DFT results

[r2SCAN] Zn₄CdS₃Te₂ in P1: computed bandgap = 1.8 eV
[HSE06] Zr₂VC in P-6m2: computed bandgap = 0.0 eV